YbAs2O6 (P-31m) by r²SCAN → plasma frequency 0.87 eV, rms Fermi velocity 0.92 ×10⁵ m/s, resistivity times mean free path 116 ×10⁻¹⁶ Ω m², lowest plasma frequency 0.68 eV, highest plasma frequency 0.95 eV, resistivity times mean free path along best axis 116 ×10⁻¹⁶ Ω m²
ordered Zr0.5Ti0.5Au3 (C2/m) by r²SCAN → resistivity times mean free path along worst axis 24.2 ×10⁻¹⁶ Ω m²